Computed values

r2SCAN+D3(BJ) predicts that Se$_{2}$F [C2/m, no. 12] (remark: without LO-TO splitting) has a top optical phonon of 328 cm-1.
DFT (LDA) predicts that calcium magnesium dioxide (CaMgO$_{2}$) [P4/nmm, no. 129] has a volume of 12.3 Å³/atom.
DFT-HSE06 gives LaCuZnGa2 [I-4m2] an elastic constant C33 of 124.1 GPa, an elastic constant C44 of 57.26 GPa, a Poisson's ratio (Hill average) of 0.230, a longitudinal speed of sound in a polycrystal of 4.626 km/s, a transverse speed of sound in a polycrystal of 2.739 km/s and an elastic Debye temperature of 336.7 K.
In the lab, unstrained SiC (3C, F-43m) shows a smallest direct gap of 6.0 eV (298 K). DFT (LDA) gives 8H-carborundum (+3% strain along the [1$\bar{1}$00] axis, no transverse cell relaxation) a calculated smallest direct gap of 2.725 eV.
rVV10 gives Ta$_{3}$NbCo$_{4}$Ge$_{4}$ [P$\bar{4}$3m, no. 215] (ε_[110] = +1%, uniaxial) a volume of 16.0 Å³/atom.
DFT-r2SCAN gives Ga$_{5}$P$_{2}$AsBi$_{2}$ [C2, no. 5] an energy of formation of -0.25 eV/atom.
r2SCAN+D3(BJ) gives Pt$_{5}$S$_{3}$Se$_{5}$Te$_{2}$ [P3m1, no. 156] (under 6 GPa pressure) (remark: without LO-TO splitting) a top optical phonon of 320 cm-1.
DFT-PBEsol gives ordered Ba$_{0.5}$Sr$_{0.5}$ [Pm$\bar{3}$m, no. 221] a volume of 55.2 Å³/atom.
DFT-HSE06 gives CuCd$_{2}$AlS$_{4}$ [I$\bar{4}$, no. 82] a density of 4.222 g/cm³, a mean distance to the nearest neighbour of 2.346 Å, a lattice constant a of 5.616 Å, a lattice constant c of 11.06 Å and a mean distance from the Cd site to its 4 nearest neighbours of 2.544 Å.
HSE06+D3 gives PSeCl [P3m1, no. 156] (in the unit cell of AsSeCl) a calculated band gap of 1.36 eV.
DFT-HSE06 predicts that ZrPdGa [Cm, no. 8] has a volume of 17.1 Å³/atom.
DFT (LDA) gives NaLiSeO$_{4}$ [I$\bar{4}$, no. 82] (remark: doubtful: it relaxed to a cell whose proportions differ from the given one's by over 8%; without LO-TO splitting) a top optical phonon of 774 cm-1.
Experimentally, unstrained BaZrO3 (Pm-3m) has an electronic permittivity of 4. DFT-r2SCAN predicts that cubic barium zirconium oxide (ε_[001] = -2%, uniaxial) has a lowest optical phonon at the zone centre (negative if imaginary) of 97.71 cm⁻¹, a mean electronic relative permittivity of 4.484, a long-wavelength refractive index (mean over directions) of 2.118 and a birefringence (extraordinary less ordinary index) of 0.009.
PET-OMat-S (machine-learned potential) gives BaAuZn$_{2}$Si [I4mm, no. 107] a lowest optical phonon at the zone centre (negative if imaginary) of 80.69 cm⁻¹.
SevenNet-0 (machine-learned potential) predicts that Cu2ZnGeTeS3 [Cm] has a shear modulus (Hill average) of 16.29 GPa, a Young's modulus (Hill average) of 44.77 GPa, a highest zone-centre vibration of the computed cell of 289.9 cm⁻¹, an energy of mixing from Cu2ZnGeTe4 and Cu2ZnGeS4 in the I-42m structure of 37.83 meV/atom, a Poisson's ratio (Hill average) of 0.374 and a longitudinal speed of sound in a polycrystal of 4.106 km/s.
PET-OMat-S (machine-learned potential) gives MgZnP [C2/m] (remark: without LO-TO splitting) a top optical phonon of 312 cm-1.
MACE-MPA-0+D3(BJ) (machine-learned potential) predicts that TeAsBr [P6$_{3}$mc, no. 186] has a bulk modulus of 19 GPa.
r2SCAN+D3(BJ) gives Ga3AlP4 [P3m1] (on the lattice of Ga3AlAs4) a calculated band gap of 1.51 eV.
r2SCAN-L predicts that ScTiN [P3m1] has a volume of 14.1 Å³/atom.
As measured, unstrained GeTe (R3m) has an optical gap of 0.5 eV. r2SCAN0 gives rhombohedral germanium(II) telluride (-1.6% (10$\bar{1}$0) biaxial strain) a calculated band gap of 1.20 eV.
DD-RSH-CAM gives Sr2BiNbO6 [C2/m] (on the lattice of Ba2BiNbO6) a calculated smallest direct gap of 3.969 eV.
PET-MAD-S 1.6+D3(BJ) (machine-learned potential) predicts that PdPtSn2S8 [P-1] (+2.4% biaxial strain in the (100) plane) has a volume of 21.4 Å³/atom.
DFT-PBEsol gives Na$_{2}$YAgI$_{5}$Br [P1, no. 1] (remark: doubtful: the cell and its end members may not have kept one structure) an energy of mixing from Na2YAgI6 and Na2YAgBr6 in the R3 structure of -6.076 meV/atom.
DD-r2SCANH predicts that LiCu2VSe4 [P-42m] has a calculated band gap of 2.07 eV.
PET-OMAD-S (machine-learned potential) predicts that Sr$_{2}$La$_{2}$Ag$_{2}$Se$_{3}$S$_{3}$ [Cm, no. 8] has a bulk modulus of 40 GPa.
optB88-vdW predicts that MgY$_{2}$O$_{4}$ [Cmce, no. 64] has a mean electron mass of 1.11 m_e.
DFT-HSE06 predicts that TlCdRhCl$_{6}$ [P312, no. 149] (+1% (10$\bar{1}$0) biaxial strain, out-of-plane dimension fixed) has a lowest optical phonon at the zone centre (negative if imaginary) of 27.35 cm⁻¹.
LDA+U predicts that RbLi2VO4 [I-42m, #121] has a mean electron mass of 3.81 m_e.
DFT (LDA) predicts that NiIn$_{2}$ [Fm$\bar{3}$m, no. 225] (in the unit cell of AuIn$_{2}$) has a density of states within about 0.2 eV of the Fermi level of 0.536 states/eV per atom, a mean Fermi velocity of 8.293 10⁵ m/s and a largest spin moment on one atom of 0.000 μB.
DFT-PBEsol predicts that B19 MoRh (+2.4% strain along the [010] axis, no transverse cell relaxation) has a mean distance to the nearest neighbour of 2.698 Å, a shortest distance from Rh to its first shell of neighbours of 2.698 Å and a longest distance from Rh to its first shell of neighbours of 2.786 Å.
DFT-PBEsol gives Pt$_{2}$CuIn [P4/mmm, no. 123] a lowest optical phonon at the zone centre (negative if imaginary) of 98.08 cm⁻¹.
HISS gives HfZr$_{5}$N$_{6}$ [P$\bar{6}$m2, no. 187] a volume of 11.8 Å³/atom.